Simulation summary

PET-MAD-S 1.6 (machine-learned potential) run on Hf3Ti3CN5 (space group No. 10) finished: volume = 11 Å³/atom